Calculated properties

## pristine Mo(110), Hf atom (bonded to 4 N) of intact adsorbed Hf(NEt2)4, 0.65 nm⁻² coverage
r²SCAN+rVV10 results
smallest bonded Hf–N distance: 2.11 Å
maximum bond distance r_max(Hf–N): 2.21 Å
vertical position with respect to the top non-H surface atom prior to adsorption: 2.7 Å

## clean rutile TiO2(110) surface, Hf atom (in C6H18HfN3; bonded to 3 N, and to 3 O of the surface) of reacted Hf(NMe2)4 (split into C6H18HfN3 (on O and Ti) and C2H6N (on Ti)), 0.87 nm⁻² coverage
r²SCAN+rVV10 results
remark: other products may be lower
smallest bonded Hf–N distance: 2.03 Å
maximum bond distance r_max(Hf–N): 2.26 Å
length of the shortest bond from hafnium to surface oxygen: 2.07 Å
d_max(Hf–O_surf): 2.29 Å
vertical position with respect to the top non-H surface atom prior to adsorption: 1.0 Å